| formula | system | theory | remark | result |
|---|---|---|---|---|
| wurtzite Al0.67Sc0.33N with In on 8.33% of the cation sites | stress-free, one quasi-random Al28Sc16In4N48 cell | r2SCAN+rVV10 | - | mean Born effective charge of Al (perpendicular to c) 2.65 e; mean Born effective charge of Al (along c) 2.75 e; mean Born effective charge of Sc (perpendicular to c) 2.99 e; mean Born effective charge of Sc (along c) 3.26 e; mean Born effective charge of In (perpendicular to c) 2.69 e; mean Born effective charge of In (along c) 3.00 e |
| the gas-phase dissociative electron attachment e⁻ + MgCl(NMe2) → Mg(NMe2) + Cl⁻ | - | B2GP-PLYP-D3(BJ)//ωB97X-D3(BJ) | not checked against measurements | thermochemical threshold energy at 0 K 1.25 eV |